DFT results

Q: What does HSE06+rVV10 on r2SCAN+rVV10 geometries give for Al single atom on pristine 1T-phase HfSe2 monolayer, free-standing (remark: the same calculation in r2SCAN+rVV10 missed its lab check; may not be converged)?
A: The energy relative to the free atom (at the transition state for passing through) is 0.46 eV.